{"formula": "otherwise hydrogen-terminated Si(110) surface", "case": "reaction Si3H8(g) → Si3H7* + H* (dissociative adsorption) at two bonded surface atoms (bare Si and bare Si), 1.25 nm² surface cell", "xc": "HSE06-D3(BJ)//r²SCAN+rVV10 with a CCSD(T) cluster correction", "remark": "r2SCAN+rVV10 missed its lab check on barriers", "E(TS) − E(adsorbed reactants) [eV]": 0.51, "energy of the activated complex with the isolated reactants taken as zero [eV]": -0.14, "reverse activation energy [eV]": 2.45, "overall energy barrier (largest rise from any state to a subsequent one) [eV]": 0.51}
{"formula": "amorphous SiO2 with 4.1 OH per nm²", "case": "reaction O-H* + (O)2InMe* → (O)3In* + CH4 (later ligand exchange; following O-H* + InMe3 → O-InMe2* + CH4 and then O-H* + O-InMe2* → (O)2InMe* + CH4; the grafted In is bonded to two O of the surface), 1.45 nm² cell", "xc": "RPBE//r²SCAN+rVV10", "remark": "r2SCAN+rVV10 missed its lab check on barriers; may be largely strain; one patch of a glass that a learned potential made", "reaction barrier referenced to the starting point of the path [eV]": 1.48, "overall energy barrier including desorption (largest rise from any state to a later one) [eV]": 1.72}
{"formula": "(2×1)-reconstructed Si0.5Ge0.5(100) surface with each dimer atom capped by a single hydrogen atom", "case": "reaction Si-H* + BCl3 → Si-BCl2* + HCl (ligand exchange on a hydrogen-ended surface), surface cell area 1.22 nm²", "xc": "rev-vdW-DF2//r²SCAN+rVV10", "remark": "not checked against measurements; one random arrangement of the alloy", "surface reaction barrier from the adsorbed reactant, E_act [eV]": 1.37, "ΔE‡ measured from the infinitely separated reactants [eV]": 1.11, "reverse reaction barrier relative to the adsorbed product state [eV]": 0.75, "overall energy barrier including desorption (largest rise from any state to a later one) [eV]": 1.37}